DFT results

Ge2SSe [Pmn21] by DFT (LDA) => atomic volume 20.5 A^3/atom
arsenopyrite (iron arsenic sulfide), under biaxial strain of -1.5% in the (001) plane by DFT (PBEsol) (remark: doubtful) => mh* (harmonic average over directions) 1.519 m0
rock-salt protactinium monocarbide by DFT (r2SCAN) (remark: without LO-TO splitting) => highest-frequency Γ mode without LO–TO splitting 363 cm⁻¹
InN3Y2 [Immm] by DFT (PBE) => Debye characteristic temperature from elastic data 509.7 K